Within r²SCAN+rVV10//rev-vdW-DF2, IrH(CO)4(ads) → Ir(CO)4(ads) + H(ads) on Ir(111) at an O precoverage of 7.8 nm⁻² (1.03 nm² cell) (remark: the same calculation in rev-vdW-DF2 missed its lab check on clean surfaces' barriers; the layer rearranges into a higher form than its reference, and a lower one may exist; the clean surface's value is doubtful) is found to have a transition-state destabilization relative to the clean surface, both energies referenced to the gas (positive = less stable) of 2.15 eV.

Within r²SCAN+rVV10//rev-vdW-DF2, the reaction CH3OH* → CH2OH* + H* on Ru(0001) precovered with 1.9 (Cp) per nm² (1.59 nm² cell) (remark: the same calculation in rev-vdW-DF2 missed its lab check on clean surfaces' barriers; the clean surface's cell may differ in width) is found to have a transition-state destabilization relative to the clean surface, both energies referenced to the gas (positive = less stable) of 0.22 eV.

Within optB88-vdW//rev-vdW-DF2, the reaction N2H4* → NH2NH* + H* on Rh(111) precovered with 1.3 hfac per nm² (1.57 nm² cell, hfac: hexafluoroacetylacetonate) (remark: the same calculation in rev-vdW-DF2 missed its lab check on clean surfaces' barriers; the clean surface's cell may differ in width) is found to have a transition-state destabilization relative to the clean surface, both energies referenced to the gas (positive = less stable) of -0.39 eV.

MoO2* dissociation to MoO* + O* over Si-precovered, Si-terminated Mo3Si(110) (14.8 adatoms/nm²) (1.35 nm² cell) was studied in RPBE//rev-vdW-DF2 (remark: the layer has a lower arrangement that the search missed; the saddle has no imaginary mode on a rigid slab; the surface itself rearranges; a lower path, on which other bonds change too, may exist; the barrier may be too low, as DFT didn't follow the whole path), where its transition-state destabilization relative to the clean surface, both energies referenced to the gas (positive = less stable) equals -0.30 eV.

the reaction Co(acac)3* → Co(CH3C(O)CHC(CH2)O)(acac)2* + H* on Si-terminated CoSi2(111) precovered with 2.0 acac per nm² (1.49 nm² cell, acac: acetylacetonate) was studied in r²SCAN+rVV10//rev-vdW-DF2 (remark: the same calculation in rev-vdW-DF2 missed its lab check on clean surfaces' barriers; it binds differently on the clean surface), where its transition-state destabilization relative to the clean surface, both energies referenced to the gas (positive = less stable) equals 0.65 eV.

the reaction Ni(CH2CHCH2)(Cp)* → Ni(CH2CHCH2)* + (Cp)* on Ni/Si-terminated NiSi(111) precovered with 4.3 I per nm² (1.16 nm² cell) was studied in r²SCAN+rVV10//rev-vdW-DF2 (remark: the same calculation in rev-vdW-DF2 missed its lab check on clean surfaces' barriers; the layer rearranges into a higher form than its reference, and a lower one may exist; the clean surface was searched harder than the layer; DFT didn't follow the whole path; it binds differently on the clean surface; the clean surface's value is doubtful), where its transition-state destabilization relative to the clean surface, both energies referenced to the gas (positive = less stable) equals 1.52 eV.

Within r²SCAN+rVV10//rev-vdW-DF2, the elementary step W(CH3)6* → W(CH2)(CH3)5* + H* on Si-terminated WSi2(112) (tetragonal phase) at an initial H* coverage of 7.2 nm⁻² (1.24 nm² cell) (remark: the same calculation in rev-vdW-DF2 missed its lab check on clean surfaces' barriers; only an estimate, as no saddle converged; the clean surface's value is doubtful) is found to have a transition-state destabilization relative to the clean surface, both energies referenced to the gas (positive = less stable) of 0.03 eV.

bond scission in SiH3CH3* giving CH3* and SiH3* on the Si-terminated (111) facet of NiSi2 bearing 15.6 Si adatoms per nm² (1.15 nm² cell) was studied in r²SCAN+rVV10//rev-vdW-DF2 (remark: the same calculation in rev-vdW-DF2 missed its lab check on clean surfaces' barriers; it binds differently on the clean surface), where its transition-state destabilization relative to the clean surface, both energies referenced to the gas (positive = less stable) equals 0.32 eV.

the reaction NbI5* → NbI4* + I* on Si-terminated NbSi2(10-12) precovered with 6.5 CH3 per nm² (1.53 nm² cell) was studied in rev-vdW-DF2 (remark: this method missed its lab check on clean surfaces' barriers; the barrier may be far too high, as the path may not begin at the reactant's lowest pose; the surface itself rearranges; the layer rearranges into a higher form than its reference, and a lower one may exist; may include a further rebuilding of the surface; it binds differently on the clean surface), where its transition-state destabilization relative to the clean surface, both energies referenced to the gas (positive = less stable) equals 4.29 eV.